Crystal & Symmetry & System & Functional & Electronic density of states near the Fermi level (within about 0.2 eV) [states/eV per atom] \\
\hline
(110) rocksalt ZrN surface & Fm-3m & 11.3 Å thick & DFT (LDA) & 0.405 \\